Y3C [Immm]
functional: rev-vdW-DF2
magnetic moment: 0.00 Bohr magnetons per atom

Ca2Pd2Sb [Immm]
functional: DFT (r2SCAN)
magnetic moment: 0.00 Bohr magnetons per atom

Sc2Mo2AlC2Cl [P63/mmc]
functional: DFT (PBEsol)
magnetic moment: 0.00 Bohr magnetons per atom

ZnGeS2 [P-3m1]
functional: r2SCAN+rVV10
magnetic moment: 0.00 Bohr magnetons per atom

ZnP3Br2 [I-42d]
functional: DFT (r2SCAN)
magnetic moment: 0.00 Bohr magnetons per atom

In9Se8 [R-3m]
functional: r2SCAN+rVV10
magnetic moment: 0.00 Bohr magnetons per atom

FePd4 [C2/m]
functional: DFT (r2SCAN)
magnetic moment: 0.91 Bohr magnetons per atom

V3Te2Br4 [P-3m1]
functional: r2SCAN+rVV10
magnetic moment: 0.00 Bohr magnetons per atom

2H-copper aluminum oxide [P63/mmc]
functional: DFT (r2SCAN)
magnetic moment: 0.00 Bohr magnetons per atom

LiZn2AlSe4 [I-42m]
functional: DFT (r2SCAN)
magnetic moment: 0.00 Bohr magnetons per atom

Ti3V2Re4Pd [P4/mmm]
functional: DFT (r2SCAN)
magnetic moment: 0.00 Bohr magnetons per atom

SnV9O25 [P-1]
functional: r2SCAN+U
remark: the magnetic order is undecided
magnetic moment: 0.03 Bohr magnetons per atom